DFT results

| crystal | system | functional | remark | result |
|---|---|---|---|---|
| vacancy on the C site near the SiO2-on-4H-SiC(1-100) interface | interface 1, 3.7 Å deep in SiC (4H polytype), site with Si coordination number 4 | r2SCAN meta-GGA | one site in one model; the same calculation in HSE06 missed its lab check | effective correlation energy U_eff at charge state +1 0.42 eV; effective correlation energy U_eff at charge state 0 0.94 eV; effective correlation energy U_eff at charge state -1 0.18 eV |
| a Ge vacancy near the interface of SiO2 on Ge(001) | 3.4 Å into the Ge from interface 1, at a site bonded to 4 Ge | HISS | one site in one model; a nearby site is lower; a lower state of another sort isn't counted; not converged with the cell's size; the same calculation in HSE06 missed its lab check | effective correlation energy U_eff at charge state 0 0.27 eV; effective correlation energy U_eff at charge state -1 0.24 eV |
| H interstitial near the Si(111) interface with SiO2 | 5.2 Å from interface 1 in a-SiO2, bonded to 1 H for q = +1 and to 1 H for q = -1 | TASK | one site in one model; its rebonding leaves an atom further out short of a bond; the defect moves or rebonds away from this site; the same calculation in HSE06 missed its lab check | effective correlation energy U_eff at charge state 0 0.82 eV |
| near-interface As_Ga in the Al2O3/As-terminated In0.5Ga0.5As(001) system | d = 5.4 Å from interface 2 into In0.5Ga0.5As, bottom As-terminated (001) face of In0.5Ga0.5As facing Al2O3, 4-fold As coordination | HISS | one site in one model; not converged with the cell's size; the same calculation in HSE06 missed its lab check | effective correlation energy U_eff at charge state -1 -0.36 eV |